{"compound": "CaZnHf2O6", "space_group": "R-3", "system": "partner: Ru(0001)", "method": "r²SCAN with HSE06's edges", "Schottky barrier for electrons against Ru(0001) by r2SCAN with HSE06's edges [eV]": 2.87, "Schottky barrier for holes against Ru(0001) by r2SCAN with HSE06's edges [eV]": 2.91}